Calculated properties

PBEsol gives trigonal Na₂KAt₃ in P-3m1, No. 164 an elastic tensor component C13 of 11.20 GPa, an elastic tensor component C33 of 21.21 GPa, an elastic tensor component C44 of 10.15 GPa, a ν (Hill average) of 0.290, an isotropic aggregate VP of 2.143 km s⁻¹ and a polycrystalline shear wave velocity of 1.165 km s⁻¹. optB88-vdW gives rhombohedral InGa₃AsSb₃ in R3m, No. 160 a calculated band gap Eg of 0.00 eV. WC gives rhombohedral intermetallic SrMgCuZn in R3m, No. 160 an average DOS within approximately ±0.2 eV of the Fermi level of 0.480 states/eV per atom and an average Fermi velocity of 6.611 10⁵ m/s. SG4 predicts that MoNi3 in Pmmm (on the lattice of MoPt3) has an average DOS within approximately ±0.2 eV of the Fermi level of 1.472 states/eV per atom and an average Fermi velocity of 2.333 10⁵ m/s.